Calculated properties

Q: What does rVV10 give for C6H3F5O3Se (P-1) (remark: without LO-TO splitting)?
A: The highest-frequency Γ mode without LO–TO splitting is 3244 cm⁻¹.